First-principles data

Crystal, Symmetry, System, observed, Method, Remark, Electrical resistivity at 300 K [μΩ·cm]
Hf₂CGe, R3m, -, -, GGA-PBEsol, -, 20.7
SnLaMg, I4/mmm, -, -, r²SCAN, -, 72.8
NiCu5Sn2, Amm2, on the lattice of AgCu5Sn2, -, GGA-PBEsol, -, 15.8
AlZn₂Sc, P4/mmm, constrained to the ScZn₂Ga lattice, -, GGA-PBEsol, -, 14.0
Zr4AsC2S, P-6m2, -, -, r²SCAN, -, 32.3
Lu₂Y₂O, P4/mmm, -, -, GGA-PBEsol, -, 53.0
TiTaN₂, P6̄2m, -, -, GGA-PBEsol, -, 24.3
IrRu, P4/nmm, -, -, r²SCAN, -, 8.0
CdSb₂, P3̄m1, -, -, GGA-PBEsol, -, 20.8
TaZrSi, Fmmm, -, -, r²SCAN, -, 27.1
rock-salt NbC, Fm-3m, +2% biaxial strain in the (110) plane, unstrained NbC (Fm-3m): resistivity = 19 μΩ cm, r²SCAN, doubtful, 32.0
AlWZrC, P3̄m1, -, -, GGA-PBEsol, -, 31.8
CuZrSc₄, P4/mmm, -, -, GGA-PBEsol, -, 79.2
Mo₄HfSc, F4̄3m, -, -, r²SCAN, -, 18.3
Al₂Mg₆N, Fm3̄m, -, -, GGA-PBEsol, -, 12.6
RuCoSrGe₂, I4̄m2, -, -, r²SCAN, -, 28.5
SnPdSc, F4̄3m, -, -, GGA-PBEsol, -, 31.8
InCu₃, Pm3̄m, -, -, GGA-PBEsol, -, 5.0
Sr2NiCuAs2, P-6m2, -, -, GGA-PBEsol, -, 23.4
ZnPtTi, Cmcm, -, -, r²SCAN, -, 53.7
Lu2NS, P63/mmc, -, -, r²SCAN, -, 32.8
Cu₂AgIr, Pmm2, -, -, GGA-PBEsol, -, 19.0
Mo3W, Pm-3n, -, -, r²SCAN, -, 19.5
delta′-NbN, -, uniaxial strain ∥ [0001]: +0.8%, unstrained NbN (phase not stated): resistivity = 78 μΩ cm, r²SCAN, -, 19.2